Computed values

At the HSEsol level, ordered AlP0.5Sb0.5 (R3m, No. 160) (pressure: 1 GPa) shows a theoretical direct gap E_g,dir of 1.076 eV.